DFT results

Rb2AgPdCl5 in P4/mmm was studied in an optimally tuned hybrid (PBE-based, with a spin-orbit correction), where its calculated difference between the minimum direct gap and the fundamental gap with the optimally tuned hybrid functional equals 0.66 eV.